Task: estimate the hybrid DFT (HSE06) result for a holmium self-interstitial in holmium arsenate (#141) (remark: 4f levels left out).
Answer: (3+/1+) CTL above the VBM 3.03 eV, (3+/1+) CTL below the CBM 3.04 eV, (1+/1-) CTL above the VBM 4.45 eV and (1+/1-) CTL below the CBM 1.62 eV

Q: What does PBE0 give for a zinc–nitrogen defect pair (Zn_Ga–N_O) in IGZO (#10) (chemically ordered alloy) (remark: the host may rearrange around N_O–Zn_Ga(+2))?
A: The (2+/1-) CTL above the VBM is 1.93 eV.